DFT results

Crystal & Space group & Functional & B_0 [GPa] \\
\hline
monoclinic Sr3PbV12O32 & C2/m, #12 & r²SCAN+U & 61 \\